HSE06 on r²SCAN geometries predicts that an O atom (bonded to 1 Ga and 3 Zn; 3.71 Å from the defect) at an O vacancy holding two H (charge 0; as two H on metals; the missing O was bonded to 2 Ga and 1 Zn; nearest metals Ga at 1.7 Å, Ga at 2.0 Å, Zn at 2.4 Å, Zn at 3.0 Å and Zn at 3.3 Å) in non-crystalline Ga-Zn oxide of metal composition Ga:Zn = 1:1 (remark: such values missed their lab check; a learned potential made the glass) has a quadrupole coupling C_Q of ¹⁷O of -3.23 MHz.